| crystal | symmetry | case | method | result |
|---|---|---|---|---|
| AgZnGa | F-43m | - | r2SCAN | density 7.26 g/cm³; energy above competing phases 139 meV/atom; cohesive energy 2.29 eV/atom; states at Fermi level 0.33 per eV per atom |
| Zr2PbC | P63/mmc | neutral C vacancy, C-rich | r2SCAN | defect formation energy 3.24 eV |